Calculated properties

1. wurtzite AlN in P63mc, Tc on Al's site, net spin 2 μB at charge +2 and 1 μB at charge +1: HSE06 + one-dimensional multiphonon theory (remark: such values missed their lab check badly, and real capture can be far faster) hole capture cross section by direct multiphonon emission at 300 K for the defect in charge state +1 1.8e-24 cm², hole capture cross section by direct multiphonon emission at 450 K for the defect in charge state +1 1.3e-23 cm², C_p (300 K, direct multiphonon capture, defect charge q = +1 before capture) 1.6e-17 cm³/s, E_a of the hole-capture cross-section σ_p(T) around 300 K (initial charge state q = +1) 0.12 eV
2. β-silicon nitride in P6₃/m, H–C complex (Hᵢ–C_N), on N bonded to 3 Si at 1.74 Å on average, magnetization 1 μB per cell at charge -1 and 0 μB per cell at charge -2, not the lowest-energy form at charge -2: DD-r²SCAN + one-dimensional multiphonon theory with HSE06 coupling (remark: one charge is never the lowest (negative U); the pair isn't bound at some charges; such values missed their lab check badly, and real capture can be far faster) electron trapping cross-section at 300 K, direct multiphonon mechanism, trap charge -1 before capture 2.9e-19 cm²
3. B4 zinc oxide, H–Sn complex (Hᵢ–Sn_Zn), total spin moment of 0 μB in the +3 charge state and 1 μB in the +2 charge state, with a metastable structure in the +3 charge state: r²SCAN + one-dimensional multiphonon theory with HSE06 coupling (remark: one charge is never the lowest (negative U); the pair isn't bound at some charges; one vibration describes it poorly; from an extrapolated curve; near or past the s-wave limit, so it only shows fast capture; such values missed their lab check badly, and real capture can be far faster) electron trapping cross-section at 300 K, direct multiphonon mechanism, trap charge +3 before capture 1.7e-11 cm²
4. zinc-blende ZnSe in F-43m, Cr substitutional on Zn, M_tot = 3 μ_B at q = +1, M_tot = 4 μ_B at q = 0: DD-r²SCAN + one-dimensional multiphonon theory with HSE06 coupling (remark: from an extrapolated curve; such values missed their lab check badly, and real capture can be far faster) hole capture cross section by direct multiphonon emission at 300 K for the defect in charge state 0 1.9e-15 cm²
5. InGaZnO4 in P2/m, W on In's site next to Zn on Ga's site, with its cations ordered, on the In site with 6 O neighbours at a mean 2.19 Å, net spin 0 μB at charge +2 and 1 μB at charge +1: HISS + one-dimensional multiphonon theory with HSE06 coupling (remark: near or past the s-wave limit, so it only shows fast capture; such values missed their lab check badly, and real capture can be far faster) electron trapping cross-section at 300 K, direct multiphonon mechanism, trap charge +2 before capture 4.8e-13 cm²
6. diamond cubic silicon, N–Au complex (N_Si–Au_Si), M_tot = 1 μ_B at q = +1, M_tot = 2 μ_B at q = 0: r²SCAN + one-dimensional multiphonon theory with HSE06 coupling (remark: the spin is unsure; the carrier changes its orbital on the way; from an extrapolated curve; such values missed their lab check badly, and real capture can be far faster) hole capture cross section by direct multiphonon emission at 300 K for the defect in charge state 0 9.6e-15 cm²
7. rutile TiO2 in P42/mnm, vacancy of Ti, net spin 1 μB at charge -3 and 0 μB at charge -4: HSE06 + one-dimensional multiphonon theory (remark: one charge is never the lowest (negative U); an unsure charge correction; depends on the cell's size; the host also self-traps holes; from an extrapolated curve; other routes probably dominate; such values missed their lab check badly, and real capture can be far faster) hole capture cross section by direct multiphonon emission at 300 K for the defect in charge state -4 4.3e-17 cm², hole capture cross section by direct multiphonon emission at 150 K for the defect in charge state -4 6.8e-19 cm², hole capture cross section by direct multiphonon emission at 450 K for the defect in charge state -4 2.8e-16 cm², C_p (300 K, direct multiphonon capture, defect charge q = -4 before capture) 3.1e-10 cm³/s, E_a of the hole-capture cross-section σ_p(T) around 300 K (initial charge state q = -4) 0.14 eV
8. c-boron nitride, vacant N site, M_tot = 1 μ_B at q = +2, M_tot = 0 μ_B at q = +1: HSE06 + one-dimensional multiphonon theory (remark: other routes probably dominate; such values missed their lab check badly, and real capture can be far faster) hole capture cross section by direct multiphonon emission at 300 K for the defect in charge state +1 1.2e-22 cm², hole capture cross section by direct multiphonon emission at 150 K for the defect in charge state +1 1.4e-23 cm², hole capture cross section by direct multiphonon emission at 450 K for the defect in charge state +1 3.2e-22 cm², C_p (300 K, direct multiphonon capture, defect charge q = +1 before capture) 1.4e-15 cm³/s, E_a of the hole-capture cross-section σ_p(T) around 300 K (initial charge state q = +1) 0.07 eV
9. α-quartz silica in P3₂21, Li–N complex (Liᵢ–N_O), M_tot = 1 μ_B at q = +1, M_tot = 0 μ_B at q = 0: HSE06 + one-dimensional multiphonon theory (remark: such values missed their lab check badly, and real capture can be far faster) hole capture cross section by direct multiphonon emission at 300 K for the defect in charge state 0 3.5e-18 cm², hole capture cross section by direct multiphonon emission at 150 K for the defect in charge state 0 3.3e-18 cm², hole capture cross section by direct multiphonon emission at 450 K for the defect in charge state 0 4.7e-18 cm², C_p (300 K, direct multiphonon capture, defect charge q = 0 before capture) 2e-11 cm³/s, E_a of the hole-capture cross-section σ_p(T) around 300 K (initial charge state q = 0) 0.01 eV
10. zinc-blende cadmium telluride, Mo substitutional on Cd, M_tot = 3 μ_B at q = +1, M_tot = 4 μ_B at q = 0: r²SCAN + one-dimensional multiphonon theory with HSE06 coupling (remark: from an extrapolated curve; such values missed their lab check badly, and real capture can be far faster) hole capture cross section by direct multiphonon emission at 300 K for the defect in charge state 0 2.5e-18 cm²
11. zinc-blende SiGe in F-43m, P on Si's site next to a vacancy of Ge, an ordered alloy, net spin 0 μB at charge -1 and 1 μB at charge -2: DD-r²SCAN + one-dimensional multiphonon theory with HSE06 coupling (remark: the same atoms are lower as another defect; such values missed their lab check badly, and real capture can be far faster) electron trapping cross-section at 300 K, direct multiphonon mechanism, trap charge -1 before capture 2.3e-16 cm²
12. bixbyite indium oxide in Ia-3, vacancy–Mg complex (Va_O–Mg_In), on In bonded to 6 O at 2.19 Å on average, magnetization 1 μB per cell at charge +2 and 0 μB per cell at charge +1, not the lowest-energy form at charge +1: DD-r²SCAN + one-dimensional multiphonon theory with HSE06 coupling (remark: other routes probably dominate; such values missed their lab check badly, and real capture can be far faster) electron trapping cross-section at 300 K, direct multiphonon mechanism, trap charge +2 before capture 7e-18 cm²